{"compound": "HF adsorbed on Ir(211) precovered with 14.6 F per nm²", "system": "1.09 nm² cell", "method": "RPBE//rev-vdW-DF2", "remark": "the same calculation in rev-vdW-DF2 missed its lab check on clean surfaces; an adsorbed state may be short-lived; the layer has a lower arrangement that the search missed", "adsorption energy E_ads (negative = bound) [eV]": -0.01, "adsorption energy penalty vs. the clean surface (positive = weaker binding) [eV]": 0.02}
{"compound": "a-InGaZnO (In:Ga:Zn = 2:2:1)", "system": "O atom (bonded to 3 In and 1 Ga; to 2 In and 1 Ga without the defect; 3.78 Å from the defect) at interstitial H (charge -1; as a hydroxyl; nearest metals In at 2.6 Å, In at 2.6 Å, In at 2.7 Å, Ga at 2.8 Å and In at 2.8 Å)", "method": "LAK on r2SCAN geometries", "remark": "such values missed their lab check; a learned potential made the glass; it may ionize in a larger cell; metals trap two of the electrons, and in HSE06 such forms are almost never as stable as charge +1; the sign means little, as η is near 1", "oxygen-17 quadrupolar coupling C_Q [MHz]": -3.74}
{"compound": "neutral hydrolysis of the Si-N bond in the silicon oxynitride cluster model Si(OSiH3)2(OH)-NHSiH3 in water", "system": "associative route in pure H₂O, 3 explicit waters in addition to the reactants", "method": "ωB97M-V/SMD//B3LYP-D4", "remark": "this method missed its lab check; ωB97M-V's Si-N barriers are far below those from measured etch rates", "gas-phase electronic contribution to the activation free energy at 25 °C [kJ/mol]": 13.2, "continuum solvation component of the Gibbs free energy barrier at 25 °C [kJ/mol]": -3.7, "contribution of the zero-point energy change to the free energy of activation at 25 °C [kJ/mol]": 16.9, "ΔH‡_thermal (25 °C, excl. ZPE) [kJ/mol]": -7.9, "entropic contribution (−TΔS‡) to the Gibbs free energy of activation at 25 °C [kJ/mol]": 64.6}
{"compound": "gas-phase reaction [Ba(NEtMe)2]2 → 2 Ba(NEtMe)2", "method": "a collision-limit estimate on PBE0-D3(BJ)", "remark": "not checked against measurements", "upper bound on log10(k∞/s⁻¹) at 200 °C": -1.7, "upper bound on log10(k∞/s⁻¹) at 300 °C": 2.2, "upper bound on log10(k∞/s⁻¹) at 400 °C": 4.9}